DFT results

DFT-PBEsol gives Ag2SeBr6 (Fm-3m) a lowest optical phonon at the zone centre (negative if imaginary) of -91.21 cm⁻¹.
GFN1-xTB (tight binding) predicts that B$_4$N$_3$Sb (Pmm2) has a volume of 8.4 Å³ per atom.